ordered Sn0.25Ge0.75Se (space group Pm, monoclinic); r²SCAN+rVV10; me* at 9° from the ab-plane normal 0.29 m₀; me* at 9° from a 0.47 m₀; b-axis electron effective mass 0.99 m₀
PbHg2ZnF8 (space group P2/m, monoclinic); r2SCAN; me* at 5° from a 0.98 m₀; b-axis electron effective mass 2.0 m₀; me* at 5° from the ab-plane normal 2.7 m₀
Zn2(BO3)Cl (space group R-3c, rhombohedral); r2SCAN; electron eff. mass (ab plane) 0.51 m₀; electron m* (∥ c) 0.47 m₀
Bi2NiO6 (space group Pnnm, orthorhombic); r²SCAN+U; b-axis electron effective mass 1.1 m₀; electron m* (∥ c) 1.4 m₀; electron m* (∥ a) 1.5 m₀
KAcSnO4 (space group I4mm, tetragonal); r2SCAN; electron eff. mass (ab plane) 0.36 m₀; electron m* (∥ c) 0.58 m₀
C9H13FN6O3 (space group P-1, triclinic); r²SCAN+rVV10; me* at 15° from a 1.5 m₀; me* at 13° from the ab-plane normal 6.5 m₀; conduction-band effective mass at 11° to the b direction 13 m₀
TlDy2CuS4 (space group Cmcm, orthorhombic); r2SCAN; electron m* (∥ a) 0.29 m₀; b-axis electron effective mass 0.90 m₀; electron m* (∥ c) 6.5 m₀
Na2ZnGeS4 (space group I-4); r2SCAN; electron eff. mass (ab plane) 0.37 m₀; electron m* (∥ c) 0.41 m₀
spinel LiCrGeO4 (space group Imma, orthorhombic); r²SCAN+U; electron m* (∥ a) 0.52 m₀; electron m* (∥ c) 0.63 m₀; b-axis electron effective mass 0.70 m₀
RbCuSb2Se4·H2O (space group Pnma, orthorhombic); r2SCAN; b-axis electron effective mass 0.13 m₀; electron m* (∥ c) 0.30 m₀; electron m* (∥ a) 0.52 m₀
LiTlI4 (space group I-4); r²SCAN+rVV10; electron eff. mass (ab plane) 0.74 m₀; electron m* (∥ c) 1.3 m₀
Cr(OH)3 (space group R-3, rhombohedral); r²SCAN+U; electron eff. mass (ab plane) 2.1 m₀; electron m* (∥ c) 2.0 m₀